## InN (indium mononitride)
PBEsol results
distance from In to N (the 4 nearest N): 2.16 Å